Computed values

Crystal, Case, Method, Remark, C_Q (e²qQ/h) of ⁶⁷Zn [MHz], Quadrupolar asymmetry parameter ηQ
low-density a-InGaZnO4 model with ρ = 5.24 g·cm⁻³, "Zn atom (bonded to 3 O at 1.86 to 2.01 Å), defect-free, quenched sample 1", r2SCAN meta-GGA, such values missed their lab check; a learned potential made the glass, 46.6, 0.79